Calculated properties

Task: estimate the r2SCAN result for a dilute solid solution of niobium in Sn2 Y1 Zn1 [P4/nmm] (remark: it replaces Y).
Answer: solution enthalpy at the solid solubility limit 0.76 eV and solute misfit volume -17.1 Å³ per solute atom